Compound, Space group, Case, Functional, Remark, Result
α-GaN, -, "Rh in an interstitial position, charge 0, spin 1/2, about C1 symmetry, nucleus: Rh with 3 N at 1.92 to 2.29 Å and 5 Ga at 2.21 to 2.62 Å, part of the defect and with the most spin", PBEsol on HSE06 geometries, -, Voronoi atomic spin population ρ 0.506 electrons
reaction HI* → H* + I* on Ru(0001) precovered with 3.1 Me-amd per nm², -, "1.59 nm² cell, Me-amd: N,N'-dimethylacetamidinate", RPBE//rev-vdW-DF2, the saddle is mainly another motion than the bond's breaking, reverse activation barrier from the separately adsorbed products 2.90 eV
Ni(CH2CHCH2)Cp adsorbed on Al/Ni-terminated NiAl(110) precovered with 22.4 Ni per nm², -, surface cell area 0.94 nm², r2SCAN+rVV10//rev-vdW-DF2, the same calculation in rev-vdW-DF2 missed its lab check on clean surfaces, formation energy w.r.t. Ni(CH2CHCH2)(C5H5)(g) -3.27 eV
cubic Y2O3, Ia-3, "Hf on Y's site next to a vacancy of O, in its lowest form at each charge", DFT-HSE06, not checked against measurements, "E(+/0) - E_VBM 5.07 eV; dε(+1/0)/dP, referenced to the VBM 11 meV/GPa; ∂(E_CBM − ε(+1/0))/∂P 18 meV/GPa"
"TiN(111), with a full layer of NH in the places of the next N", -, "reaction N-H* + Si2Cl6 → N-Si(SiCl3)Cl2* + HCl (first ligand exchange; SiCl3 = trichlorosilyl), 0.93 nm² cell", transition-state theory on rev-vdW-DF2//r2SCAN+rVV10, r2SCAN+rVV10 missed its lab check on barriers; a lower path may exist, "lg(r/s⁻¹) per free surface site, gas → TS, 1 Torr, 100 °C -12.0; lg(r/s⁻¹) per free surface site, gas → TS, 1 Torr, 200 °C -9.6; lg(r/s⁻¹) per free surface site, gas → TS, 1 Torr, 300 °C -8.0; lg(r/s⁻¹) per free surface site, gas → TS, 1 Torr, 400 °C -6.9; log10(k/s⁻¹) from the adsorbed state at 100 °C -5.1; log10(k/s⁻¹) from the adsorbed state at 200 °C -1.6"
fluorine interstitial (F_i) in amorphous In-Zn oxide with In:Zn = 2:1, -, "site where it relaxes to a fluoride ion in the -1 charge state, F coordinated to two Zn (1.91, 2.22 Å) and one In (2.37 Å), Fermi level at the CBM, referenced to ½F2", HSE06 (relaxed in HSE06), a learned potential made the glass; not checked against measurements; one site in one model; includes a lasting rearrangement of the glass, energy of formation for charge state -1 -3.00 eV
4H-SiC, -, "Ti atom occupying a Si lattice site paired with a Si antisite on the C site, 4H polytype, charge +3, spin 1/2, on the quasi-cubic site of C and the quasi-cubic site of Si, about Cs symmetry, nucleus: Ti with 2 Si at 2.25 to 2.29 Å and 4 C at 2.33 to 2.63 Å, part of the defect and with the most spin", DFT-HSE06, "transition-metal guests' couplings missed their lab check; the ground state is unsure; much of the isotropic part may be the PAW potential's error; the orbital term is left out, and may be large", isotropic hyperfine parameter a for ⁴⁷Ti 15.8 MHz
ferroelectric orthorhombic HfO2, -, "Y atom occupying a Hf lattice site paired with a Ti atom occupying a Hf lattice site, charge 0, spin 1/2, about C1 symmetry, nucleus: O with 2 Hf at 2.13 to 2.25 Å, 1 Ti at 2.15 Å and 1 O at 2.25 Å, with the most spin", DFT-HSE06, "a lower, rearranged state exists; the electron may be partly the host's own", smallest-magnitude principal value of the ¹⁷O hyperfine tensor 31.5 MHz; ¹⁷O principal hyperfine coupling constant (middle by magnitude) 33.7 MHz; largest-magnitude principal value of the ¹⁷O hyperfine tensor -251 MHz; core spin-polarisation contribution to A_iso(¹⁷O) 81.9 MHz
"bare Si(100), with buckled dimers (p(2×2))", -, "Cl atom (in Cl3W; bonded to W, and to Si of the surface; one of 2 alike) of reacted WCl5 (split into Cl3W (on Si) and 2 × Cl (on Si)), coverage 0.85 per nm²", r2SCAN ΔSCF on r2SCAN+rVV10 geometries, "its lab check passed, but had no case like this; other products may be lower", "Cl 2p3/2 core-level binding energy (CLBE, from the surface's pre-adsorption vacuum level, aligned to one measured peak) 204.85 eV"
β-Ga2O3, -, "Au atom occupying a Ga lattice site, octahedral Ga position, charge q = 0, defect density 1e20 cm⁻³, BTE-RTA at 300 K", r2SCAN + T-matrix and Boltzmann transport, this method missed its lab check, phonon frequency f_50 at 50% of the accumulated κph 2.0 THz; phonon MFP at 50% thermal conductivity accumulation 73 nm
product complex of the gas-phase ligand exchange Ti(N(CH3)2)3Cp + AlCl3 → Ti(N(CH3)2)3Cl + AlCpCl2, -, in the singlet electronic state, PW6B95-D3(BJ)//ωB97X-D3(BJ), not checked against measurements, ΔH_298 with respect to the isolated reactants -55.8 kJ/mol
"V-substituted Ge (Fd-3m, dopant site fraction 3.12%, dopant density 1.4×10²¹ cm⁻³)", -, "periodically repeated neutral dopants, lattice constants fixed at the undoped r2SCAN values, no SOC, L-point conduction band edge", TASK on r2SCAN geometries, not checked against measurements, dopant-induced CB edge shift (host-core reference) 0.153 eV; Bloch spectral weight of the CB edge 65 %; V-projected weight of the conduction-band edge 6.4 %; Ec(minority spin) − Ec(majority spin) 0.049 eV
Si dangling-bond centre with three Si neighbours near the interface of SiO2 and Si0.75Ge0.25(001) strained to Si, -, "0.8 Å into the Si0.75Ge0.25 from interface 2, total charge 0, reaction: Si-H + NH3 → Si-NH2 + H2", RPBE, one path at one site in one model; not checked against measurements, "IS energy vs. isolated neutral passivated site + NH3(g) 1.36 eV; ETS − [E(neutral passivated site) + E(NH3, gas)] 2.29 eV; ΔE of the final state (reference: passivated site alone at q = 0 and free NH3) 1.40 eV"
SiI3* → SiI2* + I* on the Ni/Si-terminated NiSi(010) surface (lattice parameters b < a < c), -, -, harmonic transition-state theory on r2SCAN+rVV10//rev-vdW-DF2, the same calculation in rev-vdW-DF2 missed its lab check on barriers; an adsorbate has partly split, log₁₀ of the forward rate constant kf (s⁻¹) at 200 °C 10.9; log₁₀ of the forward rate constant kf (s⁻¹) at 300 °C 11.1; log₁₀ of the forward rate constant kf (s⁻¹) at 400 °C 11.3
C_O with added H near the a-Al2O3/a-InGa3Zn2O8 interface, -, at a depth of 5.9 Å in amorphous InGa3Zn2O8 from interface 1, DFT-HSE06, one site in one model; a metastable level; the passivant doesn't stay bonded at the defect; includes a wider rearrangement of the stack; this method missed its lab check, (+4/+3) charge transition level above the VBM of amorphous InGa3Zn2O8 1.14 eV
P42/nmc-phase HfO2 whose cation sites are 6.25% La and whose anion sites are 3.12% H, -, "zero pressure, one Hf30La2O62H2 SQS", r2SCAN+rVV10, "not checked against measurements; the tetragonal cell is distorted, and is tetragonal only on average", BH 180 GPa; shear modulus (Voigt–Reuss–Hill average) 47 GPa